Simulation summary

r²SCAN predicts that a Zn atom (bonded to 4 O; 2.71 Å from the defect) at an O vacancy holding two H (charge +2; as one H on metal and a hydroxyl; the missing O was bonded to 3 In and 1 Ga; nearest metals In at 2.2 Å, In at 2.2 Å, In at 2.3 Å, Ga at 2.4 Å and In at 3.1 Å) in amorphous In-Ga-Zn-O (In:Ga:Zn = 4:1:1) (remark: such values missed their lab check; a learned potential made the glass) has an electric quadrupole interaction constant C_Q(⁶⁷Zn) of 15.6 MHz and a quadrupolar asymmetry parameter ηQ of 0.65.
r²SCAN predicts that a Zn atom (bonded to 4 O; 3.98 Å from the defect) at an O vacancy (charge 0; the missing O was bonded to 2 Ga and 1 Zn; nearest metals Ga at 1.4 Å, Ga at 1.6 Å, Zn at 1.7 Å, Ga at 3.1 Å and Ga at 3.5 Å) in amorphous In-Ga-Zn-O (In:Ga:Zn = 1:1:4) (remark: such values missed their lab check; a learned potential made the glass) has an electric quadrupole interaction constant C_Q(⁶⁷Zn) of 14.8 MHz and a quadrupolar asymmetry parameter ηQ of 0.28.
r²SCAN predicts that a Zn atom (bonded to 4 O; 3.10 Å from the defect) at interstitial H (charge +1; as a hydroxyl; nearest metals Zn at 2.5 Å, In at 2.6 Å, Ga at 2.9 Å, Zn at 2.9 Å and Zn at 3.1 Å) in a-InGaZnO4 model prepared by cooling at 3 K/ps (remark: such values missed their lab check; a learned potential made the glass; includes a lasting rearrangement of the glass) has an electric quadrupole interaction constant C_Q(⁶⁷Zn) of 33.0 MHz and a quadrupolar asymmetry parameter ηQ of 0.63.
LAK on r²SCAN geometries gives a Zn atom (bonded to 4 O at 1.91 to 2.07 Å) in amorphous Ga-Zn-O with Ga:Zn = 1:2 (sample 2, generated by quenching, no defect introduced) (remark: such values missed their lab check; a learned potential made the glass) an electric quadrupole interaction constant C_Q(⁶⁷Zn) of -20.6 MHz.